formula; space group; case; functional; remark; result
SiSn; P-6m2, #187; biaxially strained by +1% in the (0001) plane; DFT (LDA); -; computed band-gap energy 0.00 eV
CsK2InCl6; R3, #146; -; DFT-PBEsol; -; ΔH_f -1.70 eV atom⁻¹
MgHg2ZnS4; I-42m, #121; -; DFT-PBEsol; -; softest optical mode frequency at q = 0 (negative if unstable) 34.75 cm-1
ZnGaAlS2O2; C2, #5; -; SevenNet-0 (machine-learned potential); -; bulk modulus B 54 GPa
CsAgI2; P4/nmm, #129; -; DFT-PBEsol; without LO-TO splitting; top zone-centre optical mode 138 cm-1
CaHgO2; P6_3/mmc, #194; -; LAK; -; ΔH_f -1.90 eV atom⁻¹
Ni3PdSi8; Pm-3m, #221; -; DFT (LDA); -; bulk modulus B 157 GPa
WMo2; Fmmm, #69; -; DFT-r2SCAN; -; "cell parameter a 4.456 angstrom; lattice constant b 4.467 angstrom; c lattice constant 9.480 angstrom; theoretical density 13.22 g/cm^3; average nearest-neighbour interatomic distance 2.731 angstrom; mean interatomic distance between molybdenum and its 14 nearest neighbouring atoms 2.915 angstrom"
LiC2Se2; C2/m, #12; -; DD-PBE0; -; computed direct gap E_g,dir 1.768 eV
Al4PAs3; Pm; -; DFT-PBEsol; -; bulk modulus B 76 GPa
In4AlAsSb4; R3m, #160; -; DFT-r2SCAN; without LO-TO splitting; top zone-centre optical mode 306 cm-1
K2YO6Br; Fm-3m, #225; -; DFT-r2SCAN; doubtful; directionally averaged hole effective mass (harmonic mean) 1.892 mₑ